formula & space group & experimental value & theory & remark & bulk elastic modulus [GPa] \\
\hline
Ti2Co3Al & P4/mmm & - & DFT (r2SCAN) & - & 170 \\
MoPtRuTi & Ama2, #40 & - & SevenNet-0 (machine-learned potential) & doubtful: the cell is unstable against strain in DFT & 234 \\
AlCo$_3$V$_2$ & P4/mmm, #123 & - & hybrid DFT (HSE06) & - & 163 \\
B$_4$CuNi$_3$Pr$_2$ & C222, #21 & - & PET-OMat-S (machine-learned potential) & - & 119 \\
CdCsNaTe$_2$ & I$\bar{4}$m2, #119 & - & DFT (PBEsol) & - & 18 \\
O$_6$TaVW & P4$_2$nm, #102 & - & PET-OMat-S (machine-learned potential) & not the ground state & 174 \\
ordered TaTe$_{1.5}$Se$_{0.5}$ & P$\bar{3}$m1, #164 & - & rVV10 & - & 36 \\
Hf2Nb2Al3 & P6/mmm & - & hybrid DFT (HSE06) & - & 140 \\
ordered MgSn$_{0.5}$Ge$_{0.5}$O$_3$ & R3, #146 & - & optPBE-vdW & - & 152 \\
AsBi$_2$Cd$_3$Sb$_3$Sn$_3$ & Cm, #8 & - & DFT (PBEsol) & - & 40 \\
ordered ZnSe$_{0.5}$Te$_{0.5}$ & I$\bar{4}$2d, #122 & - & PET-OMat-S (machine-learned potential) & - & 48 \\
Cu$_6$InLi & P$\bar{6}$m2, #187 & - & hybrid DFT (HSE06) & - & 95 \\
ordered Hg$_{0.375}$Zn$_{0.625}$S & P3m1, #156 & - & PET-OMat-S (machine-learned potential) & - & 59 \\
BrI$_2$Rb$_3$ & P$\bar{3}$m1, #164 & - & BLYP & - & 11 \\
HfTaW & Imma, #74 & - & PET-MAD-S 1.6 (machine-learned potential) & - & 181 \\
GeHfO$_4$ & Pmmm, #47 & GeHfO4 (I41/a): bulk modulus 242 GPa & DFT (PBEsol) & - & 219 \\